First-principles data

We ran PBE+D4 on a (110) thin film of InP (indium phosphide) (~8 Å thick, outermost P replaced by Sb) and found that its electron affinity (EA) is 3.71 eV.

When the (112̄0) face of BaHfS₃ (barium hafnium sulfide) in P3m1 (d_slab = 6.7 Å) is calculated with PBEsol, the electron affinity (EA) is 3.42 eV.